Compound & Space group & Method & Computed extent of unoccupied surface states into the band gap [eV] & Computed band gap narrowing due to occupied surface states [eV] & Computed total extent of surface states into the band gap [eV] \\
\hline
B1 K3 S3 & P21/c & a search for surface states (r2SCAN+rVV10) & 0.00 & 0.07 & 0.07 \\